Computed values

We ran PBEsol on Co3N4 in F-43m (on the lattice of Co3O4) (remark: doubtful) and found that its near-Fermi-level density of states (DOS, window half-width ≈ 0.4 eV) is 0.828 states/eV per atom.

We ran LDA on ZrTi5N6 in C2/m (+0.5% uniaxial strain along [100]) and found that its near-Fermi-level density of states (DOS, window half-width ≈ 0.4 eV) is 0.410 states/eV per atom.

We ran optB88-vdW on ZrTaAlC in P-6m2 and found that its near-Fermi-level density of states (DOS, window half-width ≈ 0.4 eV) is 0.345 states/eV per atom.

When NbTi3O8 in R-3m, rhombohedral (at 2.5 GPa) is calculated with PBEsol (remark: doubtful: the average over energy may be far from the value at the Fermi level itself, and can even change the other way), the near-Fermi-level density of states (DOS, window half-width ≈ 0.4 eV) is 0.401 states/eV per atom.